transition-state theory on ωB97M-V//r²SCAN+rVV10 predicts that the reaction Mo(CO)6 → Mo(CO)5* + CO at a full inhibitor layer of methanesulfonic acid (bound by MeSO3H + NH2* → CH3SO3* + NH3; 3.4 per nm²), less one molecule per cell, on a-Si3N4 with an areal density of 4.3 per nm² for NH2 and 4.3 per nm² for NH (supercell area 1.16 nm², p_gas = 10 Pa) (remark: not checked against measurements; its edge-sharing tetrahedra may be unusually reactive; one patch of a glass that a learned potential made; the slab has a lower form; with estimated vibrations) has a log10 of the net rate per site in s⁻¹, ignoring competing reactions (150 °C) of -9.5, a log10 of the net rate per site in s⁻¹, ignoring competing reactions (250 °C) of -7.8 and a log10 of the net rate per site in s⁻¹, ignoring competing reactions (350 °C) of -6.6. transition-state theory on optB88-vdW//r²SCAN+rVV10 gives the reaction Mo(CO)6 → Mo(CO)5* + CO at a full inhibitor layer of 1,3-dimethylimidazol-2-ylidene (bound by IMe + H* → C5H9N2*; 0.7 per nm²) on amorphous SiO2 with 4.1 OH per nm² (1.45 nm² cell, gas at 10 Pa) (remark: not checked against measurements; an unconfirmed saddle; one patch of a glass that a learned potential made; the slab has a lower form; with estimated vibrations) a log10 of the net rate per site in s⁻¹, ignoring competing reactions (150 °C) of -4.5, a log10 of the net rate per site in s⁻¹, ignoring competing reactions (250 °C) of -3.7 and a log10 of the net rate per site in s⁻¹, ignoring competing reactions (350 °C) of -3.1. transition-state theory on r²SCAN+rVV10 gives the reaction Ti(NMe2)4 → Ti(NMe2)3* + NMe2* (Ti(NMe2)4 = tetrakis(dimethylamido)titanium) on a-HfO2 with a surface OH coverage of 6.7 per nm² (supercell area 1.19 nm², p_gas = 10 Pa) (remark: this method missed its lab check on sticking probabilities; a lower path may exist; includes a rearrangement of the surface; one patch of a glass that a learned potential made; the product can fall back, so it assumes a further step that takes 1 s; with estimated vibrations) a log10 of the net rate per site in s⁻¹, ignoring competing reactions (150 °C) of -11.1, a log10 of the net rate per site in s⁻¹, ignoring competing reactions (250 °C) of -11.7, a log10 of the net rate per site in s⁻¹, ignoring competing reactions (350 °C) of -12.9 and a log10 of the net rate per site in s⁻¹, ignoring competing reactions (450 °C) of -13.7. transition-state theory on rev-vdW-DF2//r²SCAN+rVV10 predicts that the reaction [C2H3O2]* + Zr(NMe2)4 → NMe2* + [C2H3O2]Zr(NMe2)3* (Zr(NMe2)4 = tetrakis(dimethylamido)zirconium) at a full inhibitor layer of acetic acid (bound by AcOH → C2H3O2* + ½ H2; 7.4 per nm²), less one molecule per cell, on clean tungsten (110) surface (supercell area 1.48 nm², p_gas = 10 Pa) (remark: not checked against measurements; from a constrained structure, not a true saddle; the final products' energy is unknown; with estimated vibrations) has a log10 of the net rate per site in s⁻¹, ignoring competing reactions (150 °C) of -63.9, a log10 of the net rate per site in s⁻¹, ignoring competing reactions (250 °C) of -53.0 and a log10 of the net rate per site in s⁻¹, ignoring competing reactions (350 °C) of -45.6.